Calculated properties

compound; symmetry; case; method; remark; result; measured
Na2LiN3H6; #84; vanadium on the Li site; HSE06; further charges may be stable; "(3+/2+) charge transition level above the VBM 0.48 eV; (3+/2+) charge transition level below the CBM 3.51 eV; (2+/+) charge transition level above the VBM 2.61 eV; (2+/+) charge transition level below the CBM 1.37 eV; (+/0) charge transition level above the VBM 3.96 eV; (+/0) charge transition level below the CBM 0.03 eV"; -
SrTiO3; I4/mcm; F migration by the interstitial mechanism, tetragonal, charge +1; r2SCAN; "r2SCAN's barrier changed by +0.56 eV from the smaller supercell to the larger, so it may not be converged in the cell's size; At the highest saddle the closed shell isn't the lowest electronic state"; 3D migration energy barrier Em 2.60 eV; -
MgSrO2; #62; (101)-oriented surface, outermost layer Mg, subsurface O, from the bulk band edges; r2SCAN; -; ionisation energy 4.33 eV; -
W3Te2Se4; #187; H in an interstitial position, in the growth regime where the defect forms most readily; r2SCAN+rVV10 with HSE06 band edges; -; energy of defect formation with the Fermi level at the gap centre 0.82 eV; -
Ba8RhAu2; C2/m; -; r2SCAN+rVV10; -; "exfoliation energy per unit area 36.6 meV/Å^2; energy cost per atom of exfoliating a layer 230 meV atom⁻¹; N(EF) of the monolayer 0.59 per eV per atom; work function of the layer 2.48 eV; monolayer total magnetic moment 0.86 μB per formula unit"; -
ZrHfO4; #65; W on the Zr site; HSE06; -; "(2+/+) charge transition level above the VBM 2.86 eV; (2+/+) charge transition level below the CBM 2.45 eV; (+/0) charge transition level above the VBM 3.45 eV; (+/0) charge transition level below the CBM 1.86 eV; (0/-) charge transition level above the VBM 3.99 eV; (0/-) charge transition level below the CBM 1.32 eV"; -
wurtzite AlN; #186; B on the Al site neighboring Ca on the Al site; r2SCAN; -; relative energy of the most stable configuration found at 4.37 Å separation (q = -1, closest pair set to zero) 0.42 eV; -
Nb14Ba4O23; #65; vacancy-mediated O self-diffusion, path: the easiest that leads in all three directions; r2SCAN on a learned potential's paths; -; migration energy for three-dimensional diffusion 2.70 eV; -
SiO2; #9; (001)-oriented surface, outermost layer a half-occupied layer of O, subsurface Si, O and O; r2SCAN; -; "mean E_surf 1.39 J/m^2; height of occupied surface states above the valence-band maximum (VBM) 3.54 eV; energy separation of unfilled surface states below the conduction-band bottom 0.93 eV; tensile surface stress averaged over both faces and all in-plane directions 1.0 N/m"; SiO2 (amorphous): mean surface energy 0.27 J/m² (surface enthalpy)
wurtzstannite SnZnCu2S4; -; Li on the Zn site; r2SCAN with HSE06 band edges; -; "(0/-) charge transition level above the VBM 0.07 eV; (0/-) charge transition level below the CBM 1.15 eV"; -
trirutile Ta2ZnO6; -; O vacancy, 4f site at (0.31, 0.31, 0); r2SCAN with HSE06 band edges; further charges may be stable; emission FWHM at 300 K for hole capture in charge state 0 0.72 eV; -
lammerite (Cu3As2O8); #14; (010)-oriented surface, outermost layer 2 O, subsurface Cu; r2SCAN; -; E_surf 0.55 J/m^2; -